| compound | symmetry | theory | result |
|---|---|---|---|
| MgI2O6 | P21, #4 | r²SCAN | mean Bader atomic volume of magnesium 4.7 Å³; mean Bader atomic volume of iodine 16.6 Å³; mean Bader atomic volume of oxygen 16.1 Å³ |
| Zn3PtIr2Y2La | Amm2, #38 | r²SCAN | mean Bader atomic volume of lanthanum 20.2 Å³; mean Bader atomic volume of yttrium 14.9 Å³; mean Bader atomic volume of iridium 27.4 Å³; mean Bader atomic volume of platinum 25.2 Å³; mean Bader atomic volume of zinc 15.8 Å³ |
| Bi2SrSe4 | Cmcm, #63 | r2SCAN+rVV10 | mean Bader atomic volume of strontium 20.1 Å³; mean Bader atomic volume of bismuth 23.4 Å³; mean Bader atomic volume of selenium 34.5 Å³ |
| Sn2BaP2 | P42mc, #105 | r2SCAN+rVV10 | mean Bader atomic volume of barium 29.7 Å³; mean Bader atomic volume of tin 26.7 Å³; mean Bader atomic volume of phosphorus 32.8 Å³ |
| CsLiFe2Cl8 | C2/m | r2SCAN+U+rVV10 | mean Bader atomic volume of cesium 38.8 Å³; mean Bader atomic volume of lithium 3.7 Å³; mean Bader atomic volume of iron 11.2 Å³; mean Bader atomic volume of chlorine 32.6 Å³ |
| AgHg2O5N | Pnma, #62 | r2SCAN+rVV10 | mean Bader atomic volume of silver 18.6 Å³; mean Bader atomic volume of mercury 20.1 Å³; mean Bader atomic volume of nitrogen 5.0 Å³; mean Bader atomic volume of oxygen 12.4 Å³ |
| AlLa2SrO | P4/mmm, #123 | r2SCAN+rVV10 | mean Bader atomic volume of strontium 19.7 Å³; mean Bader atomic volume of lanthanum 26.5 Å³; mean Bader atomic volume of aluminum 42.8 Å³; mean Bader atomic volume of oxygen 13.2 Å³ |
| Ni2GeB2O6 | R-3, #148 | r2SCAN+U+rVV10 | mean Bader atomic volume of nickel 8.5 Å³; mean Bader atomic volume of germanium 14.8 Å³; mean Bader atomic volume of boron 1.6 Å³; mean Bader atomic volume of oxygen 12.7 Å³ |
| Sn3CoSc | Cmmm, #65 | r²SCAN | mean Bader atomic volume of scandium 14.0 Å³; mean Bader atomic volume of cobalt 16.7 Å³; mean Bader atomic volume of tin 26.6 Å³ |
| YScPdPt | Amm2 | r²SCAN | mean Bader atomic volume of yttrium 14.8 Å³; mean Bader atomic volume of scandium 11.8 Å³; mean Bader atomic volume of palladium 26.1 Å³; mean Bader atomic volume of platinum 29.1 Å³ |
| HoOCl | P4/nmm, #129 | r²SCAN | mean Bader atomic volume of holmium 13.6 Å³; mean Bader atomic volume of oxygen 11.6 Å³; mean Bader atomic volume of chlorine 24.3 Å³ |
| RhNi8 | I4/mmm, #139 | r²SCAN | mean Bader atomic volume of nickel 10.6 Å³; mean Bader atomic volume of rhodium 14.1 Å³ |